amorphous InGaZnO4 of low density (5.53 g/cm³), Zn atom (neighbours O at 1.88, 1.95, 2.05 and 2.12 Å; nearest metal In at 2.96 Å; 2.42 Å from the defect) at an O vacancy (charge +1; the missing O was bonded to 2 In and 2 Zn; nearest metals In at 1.9 Å, In at 2.2 Å, Zn at 2.4 Å, Zn at 3.1 Å and Zn at 3.6 Å) by DFT (r2SCAN) (remark: not checked against measurements; a learned potential made the glass; the isotropic part lacks core polarization; this form is never the stable one in HSE06) → ⁶⁷Zn Fermi contact coupling constant 27.3 MHz, smallest-magnitude principal value of the ⁶⁷Zn hyperfine tensor 25.0 MHz, principal ⁶⁷Zn hyperfine coupling constant of intermediate magnitude 26.2 MHz, principal value of A(⁶⁷Zn) with the largest magnitude 30.7 MHz